Computed values

crystal & space group & case & functional & remark & result \\
\hline
MgZnSe2 & Pmm2, no. 25 & - & GGA-PBEsol & doubtful: it relaxed to a cell whose proportions differ from the given one's by over 8% & ΔE vs. I-42d order 5.135 meV/atom \\
Hf3CdHg2Ga6 & C2/m, no. 12 & at p = 9 GPa & GGA-PBEsol & - & N(E) within ~0.4 eV of EF 0.298 states/eV per atom \\
Fe6AlSi & P4/mmm & - & PET-OMat-S (machine-learned potential) & - & C44 118.0 GPa; Voigt-Reuss-Hill Poisson ratio ν_VRH 0.326 \\
La2GaO2 & I4/mmm, no. 139 & - & HSEsol+SOC & - & average volume per atom 21.5 Å3/atom \\
Zr5Mo2 & I4/mmm, no. 139 & - & GGA-PBEsol & - & calculated band gap Eg 0.00 eV \\
Hf2WAl2Ga & C2/m & +6.75% shear strain between [001] and [010] & r²SCAN & - & average nearest-neighbour interatomic distance 2.724 Å; minimum distance from W to its nearest neighbors 2.608 Å; maximum first-shell bond length around tungsten 2.699 Å \\
Ca4MgZn3Ge4 & Imm2, no. 44 & - & GGA-PBEsol & - & average volume per atom 21.3 Å3/atom \\
Be2ZnCd5S8 & C2 & - & MACE-MPA-0 (machine-learned potential) & - & minimum optical phonon frequency ω_min at the Γ point (imaginary modes negative) 47.09 1/cm \\